* Nb3Fe8Zn (P3m1): DFT-PBEsol (remark: not the ground state) volume 12.2 Å³/atom